Simulation summary

[HSE06@PBE] In₂AsP in #156, -1% biaxial strain in the (0001) plane: calculated energy gap = 0.7 eV
[PBE] HoTb₂FeSn₂ in #62: cell parameter a = 12.25 Å, cell parameter along the b axis = 4.380 Å, c = 11.49 Å
[MACE-MPA-0 (machine-learned potential)] NaCl-type CdTe, -3% biaxial strain in the (001) plane: strain energy = 15.26 meV/atom, average in-plane stress (σ_xx + σ_yy)/2 (tensile > 0) = -3.047 GPa
[PBEsol] LaIr3Si2 in P6/mmm: mean atomic volume = 17 A^3/atom
[PBEsol] KNbH₃ in #221, +1% biaxial strain in the (111) plane: mean atomic volume = 12 A^3/atom
[RPBE] La₅In₃ in #193: average DOS within approximately ±0.4 eV of the Fermi level = 1.521 states/eV per atom
[PBEsol] Sr₄As₂O in #139, -1.5% uniaxial strain along [110]: mean transverse normal strain = 0.375 %
[LDA] antiperovskite Ca₃SnO in #221, +3.6% shear strain between [001] and [110]: strain energy = 4.864 meV/atom, shear stress τ = 2.083 GPa
[MACE-MPA-0 (machine-learned potential)] TbYAl₄ in #191, -2.4% biaxial strain in the (11-20) plane: mean atomic volume = 20 A^3/atom
[MACE-MPA-0 (machine-learned potential)] Ta₈C₅ in #166, +3% uniaxial strain along [0001]: strain energy = 10.50 meV/atom, uniaxial stress (tension positive) = 8.499 GPa
[PET-MAD-S 1.6 (machine-learned potential)] MgGeN2 in P3m1: E_f = -0.5 eV per atom
[SevenNet-0 (machine-learned potential)] Al₂YN₃ in #71: mean atomic volume = 11 A^3/atom
[PET-OMat-S (machine-learned potential)] MgCu5S6 in Cm: bulk modulus K = 75 GPa
[MACE-MPA-0 (machine-learned potential)] ZnMnSeS in #156, -1.6% biaxial strain in the (0001) plane: strain energy = 2.891 meV/atom, average in-plane stress (σ_xx + σ_yy)/2 (tensile > 0) = -1.268 GPa
[MACE-MPA-0+D3(BJ) (machine-learned potential)] BeCd₄Zn₃Se₈ in #6: mean atomic volume = 25 A^3/atom
[MACE-MPA-0 (machine-learned potential)] Ag₃Zn₃SnGe in #6 (remark: without LO-TO splitting): highest optical phonon frequency at Γ = 147 cm^-1